Calculated properties

compound & symmetry & functional & result \\
\hline
C$_{8}$H$_{14}$O$_{10}$S$_{2}$ & #4 & r2SCAN+rVV10 & electrons per atom (filled shells, C 2p) 2.7; band centre from the valence band top (filled shells, C 2p) -5.01 eV; electrons per atom (filled shells, H 1s) 0.6; band centre from the valence band top (filled shells, H 1s) -5.09 eV; electrons per atom (filled shells, O 2p) 4.7; band centre from the valence band top (filled shells, O 2p) -3.33 eV \\
Sc4FeTe & C2/c & DFT (r2SCAN) & electrons per atom (filled shells, Te 5p) 4.6; band centre from the Fermi level (filled shells, Te 5p) -4.63 eV \\
Ga1 Pt4 Sb1 & #123 & DFT (r2SCAN) & electrons per atom (filled shells, Sb 5s) 1.6; band centre from the Fermi level (filled shells, Sb 5s) -10.54 eV; electrons per atom (filled shells, Sb 5p) 3.1; band centre from the Fermi level (filled shells, Sb 5p) -5.09 eV \\
Ba1 Cu2 Sn2 & #129 & DFT (r2SCAN) & electrons per atom (filled shells, Ba 5p) 6.0; band centre from the Fermi level (filled shells, Ba 5p) -13.36 eV; electrons per atom (filled shells, Cu 3d) 9.8; band centre from the Fermi level (filled shells, Cu 3d) -3.00 eV; electrons per atom (filled shells, Sn 5s) 1.6; band centre from the Fermi level (filled shells, Sn 5s) -7.19 eV \\
Ca2 P1 Rh1 & #38 & DFT (r2SCAN) & electrons per atom (filled shells, Rh 4d) 8.8; band centre from the Fermi level (filled shells, Rh 4d) -2.28 eV; electrons per atom (filled shells, P 3p) 4.4; band centre from the Fermi level (filled shells, P 3p) -3.37 eV \\
Cs1 Mo1 Rb1 S2 Se1 & #12 & r2SCAN+rVV10 & electrons per atom (filled shells, Cs 5p) 6.0; band centre from the valence band top (filled shells, Cs 5p) -9.30 eV; electrons per atom (filled shells, Rb 4p) 6.0; band centre from the valence band top (filled shells, Rb 4p) -11.75 eV; electrons per atom (filled shells, Mo 4d) 5.0; band centre from the valence band top (filled shells, Mo 4d) -3.61 eV \\
Fe1 Hf3 Ru2 & #123 & DFT (r2SCAN) & electrons per atom (filled shells, Hf 5d) 2.9; band centre from the Fermi level (filled shells, Hf 5d) -2.73 eV; electrons per atom (filled shells, Fe 3d) 6.9; band centre from the Fermi level (filled shells, Fe 3d) -1.62 eV; electrons per atom (filled shells, Ru 4d) 7.4; band centre from the Fermi level (filled shells, Ru 4d) -2.77 eV \\
Fe1 Ge1 Ta1 & #62 & DFT (r2SCAN) & electrons per atom (filled shells, Ge 4p) 3.2; band centre from the Fermi level (filled shells, Ge 4p) -4.40 eV \\
Ga2 In5 & #2 & DFT (r2SCAN) & electrons per atom (filled shells, Ga 4p) 2.1; band centre from the Fermi level (filled shells, Ga 4p) -3.57 eV \\
Mg2PtGa3 & P63/mmc & DFT (r2SCAN) & electrons per atom (filled shells, Pt 5d) 9.1; band centre from the Fermi level (filled shells, Pt 5d) -4.17 eV; electrons per atom (filled shells, Ga 4s) 1.1; band centre from the Fermi level (filled shells, Ga 4s) -7.21 eV; electrons per atom (filled shells, Ga 4p) 2.7; band centre from the Fermi level (filled shells, Ga 4p) -4.14 eV \\
Bi4 Mg1 O28 P8 & #1 & DFT (r2SCAN) & electrons per atom (filled shells, Bi 6s) 1.7; band centre from the valence band top (filled shells, Bi 6s) -8.15 eV; electrons per atom (filled shells, Bi 6p) 1.2; band centre from the valence band top (filled shells, Bi 6p) -5.19 eV; electrons per atom (filled shells, P 3p) 1.1; band centre from the valence band top (filled shells, P 3p) -5.75 eV \\
Li2 Ra1 Se2 & #139 & DFT (r2SCAN) & electrons per atom (filled shells, Se 4p) 5.4; band centre from the valence band top (filled shells, Se 4p) -1.47 eV \\
Mg1 P1 Rh2 & #62 & DFT (r2SCAN) & electrons per atom (filled shells, Rh 4d) 8.4; band centre from the Fermi level (filled shells, Rh 4d) -2.92 eV; electrons per atom (filled shells, P 3p) 3.7; band centre from the Fermi level (filled shells, P 3p) -5.59 eV \\
ZrTiO$_{4}$ (zirconium titanate) & #109 & DFT (r2SCAN) & electrons per atom (filled shells, Zr 4d) 1.7; band centre from the valence band top (filled shells, Zr 4d) -3.52 eV; electrons per atom (filled shells, Ti 3d) 1.9; band centre from the valence band top (filled shells, Ti 3d) -3.38 eV; electrons per atom (filled shells, O 2p) 4.9; band centre from the valence band top (filled shells, O 2p) -2.50 eV \\
SrAuAl4 & Cmcm & DFT (r2SCAN) & electrons per atom (filled shells, Au 5d) 9.5; band centre from the Fermi level (filled shells, Au 5d) -6.33 eV; electrons per atom (filled shells, Al 3p) 2.3; band centre from the Fermi level (filled shells, Al 3p) -3.24 eV \\
SrCa2Sn & Cmcm & DFT (r2SCAN) & electrons per atom (filled shells, Sn 5s) 1.8; band centre from the Fermi level (filled shells, Sn 5s) -7.09 eV; electrons per atom (filled shells, Sn 5p) 4.5; band centre from the Fermi level (filled shells, Sn 5p) -1.62 eV \\
La3CoSiS7 & P63 & DFT (r2SCAN) & electrons per atom (filled shells, S 3p) 4.7; band centre from the valence band top (filled shells, S 3p) -3.82 eV \\
C$_{8}$H$_{24}$Cl$_{2}$S$_{2}$Sb$_{2}$Sn & #14 & r2SCAN+rVV10 & electrons per atom (filled shells, Sn 5s) 1.2; band centre from the valence band top (filled shells, Sn 5s) -6.77 eV; electrons per atom (filled shells, Sn 5p) 1.8; electrons per atom (filled shells, C 2p) 3.6; band centre from the valence band top (filled shells, C 2p) -4.51 eV; electrons per atom (filled shells, Sb 5s) 1.2 \\
Au6 Mg1 Y5 & #71 & DFT (r2SCAN) & electrons per atom (filled shells, Y 4d) 2.2; band centre from the Fermi level (filled shells, Y 4d) -2.69 eV; electrons per atom (filled shells, Au 5d) 9.6; band centre from the Fermi level (filled shells, Au 5d) -5.02 eV \\
Sc3CuAu2In3 & P-62m & DFT (r2SCAN) & electrons per atom (filled shells, In 5s) 1.2; band centre from the Fermi level (filled shells, In 5s) -6.21 eV; electrons per atom (filled shells, In 5p) 2.6; band centre from the Fermi level (filled shells, In 5p) -3.08 eV \\
C34 Co1 O4 & #166 & r2SCAN+rVV10 & electrons per atom (filled shells, Co 3d) 7.7; band centre from the valence band top (filled shells, Co 3d) -2.80 eV; electrons per atom (filled shells, C 2p) 2.5; band centre from the valence band top (filled shells, C 2p) -5.41 eV; electrons per atom (filled shells, O 2p) 4.4; band centre from the valence band top (filled shells, O 2p) -6.91 eV \\
SrLaCu2Sb2 & P-3m1 & r2SCAN+rVV10 & electrons per atom (filled shells, La 5d) 2.3; band centre from the Fermi level (filled shells, La 5d) -2.44 eV; electrons per atom (filled shells, La 4f) 0.2; band centre from the Fermi level (filled shells, La 4f) -2.12 eV; electrons per atom (filled shells, Cu 3d) 9.8; band centre from the Fermi level (filled shells, Cu 3d) -3.40 eV \\
Cs3 O3 Sb1 & #198 & r2SCAN+rVV10 & electrons per atom (filled shells, O 2p) 5.2; band centre from the valence band top (filled shells, O 2p) -1.57 eV \\
C$_{6}$H$_{11}$NO$_{4}$ & #5 & r2SCAN+rVV10 & electrons per atom (filled shells, C 2p) 2.6; band centre from the valence band top (filled shells, C 2p) -4.81 eV; electrons per atom (filled shells, H 1s) 0.6; band centre from the valence band top (filled shells, H 1s) -5.20 eV; electrons per atom (filled shells, O 2p) 4.6; band centre from the valence band top (filled shells, O 2p) -2.92 eV \\
SrPtCuGe2 & I-4m2 & DFT (r2SCAN) & electrons per atom (filled shells, Ge 4p) 3.2; band centre from the Fermi level (filled shells, Ge 4p) -3.26 eV \\
Sc2NiIrGa4 & Amm2 & DFT (r2SCAN) & electrons per atom (filled shells, Ga 4s) 1.1; band centre from the Fermi level (filled shells, Ga 4s) -6.91 eV; electrons per atom (filled shells, Ga 4p) 2.4; band centre from the Fermi level (filled shells, Ga 4p) -3.33 eV \\
Mg9InGa2 & P4/mmm & DFT (r2SCAN) & electrons per atom (filled shells, In 5s) 1.7; band centre from the Fermi level (filled shells, In 5s) -5.62 eV; electrons per atom (filled shells, In 5p) 3.5; band centre from the Fermi level (filled shells, In 5p) -2.53 eV; electrons per atom (filled shells, Ga 4s) 1.7; band centre from the Fermi level (filled shells, Ga 4s) -6.07 eV \\
Bi4 La3 Pd3 & #220 & r2SCAN+rVV10 & electrons per atom (filled shells, Bi 6s) 1.7; band centre from the Fermi level (filled shells, Bi 6s) -10.70 eV; electrons per atom (filled shells, Bi 6p) 3.4; band centre from the Fermi level (filled shells, Bi 6p) -2.25 eV \\
Cl8 K6 Sr1 & #225 & r2SCAN+rVV10 & electrons per atom (filled shells, K 3p) 6.0; band centre from the valence band top (filled shells, K 3p) -10.77 eV; electrons per atom (filled shells, Cl 3p) 5.8; band centre from the valence band top (filled shells, Cl 3p) -0.46 eV \\
C$_{20}$H$_{14}$ & #4 & r2SCAN+rVV10 & electrons per atom (filled shells, C 2p) 3.1; band centre from the valence band top (filled shells, C 2p) -5.52 eV; electrons per atom (filled shells, H 1s) 0.7; band centre from the valence band top (filled shells, H 1s) -6.37 eV \\
La2Ir4AuGe3 & P-4m2 & DFT (r2SCAN) & electrons per atom (filled shells, Au 5d) 9.6; band centre from the Fermi level (filled shells, Au 5d) -5.06 eV; electrons per atom (filled shells, Ge 4s) 1.4; band centre from the Fermi level (filled shells, Ge 4s) -9.45 eV; electrons per atom (filled shells, Ge 4p) 2.8; band centre from the Fermi level (filled shells, Ge 4p) -4.08 eV \\
Ta2GaB & P63/mmc & DFT (r2SCAN) & electrons per atom (filled shells, B 2p) 2.5; band centre from the Fermi level (filled shells, B 2p) -3.36 eV \\